Calculated properties

Within r2SCAN meta-GGA, Ta3HfMn2Sb2 (Pm) is found to have a magnetization M of 0.49 μB/atom.